Simulation summary

Formula, Space group, Case, Method, Volume [A^3/atom]
SrPdAg, P-6m2, -, r2SCAN, 24.9
Zr2PdSb3, P-4m2, -, MS-B86bl, 22.2
ordered Sn0.2Ge0.8S0.2Se0.8, R3m, uniaxial strain ε = -2% along [0001], HSE06, 23.5
NbNiGe, P4/nmm, -, rSCAN, 14.3
HfZrNiS4, Cm, +2% biaxial strain in the (001) plane, HISS, 19.6
SrPdP, I41md, uniaxial strain ε = -1% along [100], SG4, 20.9
AlGaTe5, I-4, -, PET-OMAD-S (machine-learned potential), 30.2
VTa3, P4/mmm, -, HSE12, 16.9